Simulation summary

| compound | symmetry | method | result |
|---|---|---|---|
| Mg2MnNb2O8 | No. 15 | r2SCAN+U | magnetization M 0.00 Bohr magnetons per atom |
| BiAl(BO3)2 | No. 5 | r²SCAN | energy of the self-trapped hole level above the valence band maximum 2.42 eV; self-trapping energy E_ST of a hole 0.852 eV |
| HgCd2Se3 | Cc | a fit to the RPA's screening (on r2SCAN's bands) | screening wavenumber 1.16 Å⁻¹ |
| AgPbCuHgTe4 | No. 82 | r2SCAN+rVV10 | ΔE_f -0.11 eV per atom |